DFT results

PBEsol ΔSCF on r²SCAN+rVV10 geometries run on clean (110)-oriented RuAl surface, O atom (in C4H10AlO; bonded to C and Al, and to Al of the surface) of reacted AlMe2(OiPr) (split into C4H10AlO (on Al and Ru) and CH3 (on Ru)), at a coverage of 1.00/nm² (remark: its lab check passed, but had no case like this; other products may be lower) finished: O 1s binding energy (referenced to the Fermi level, calibrated to one measured line) = 531.63 eV
PBEsol ΔSCF on r²SCAN+rVV10 geometries run on hydroxylated bixbyite Y2O3(111) surface with 3.1 bridging OH groups per nm² (remark: its lab check passed, but had no case like this) finished: O 1s binding energy (interior line, about 4 Å deep, referenced to the vacuum level, calibrated to one measured line) = 533.15 eV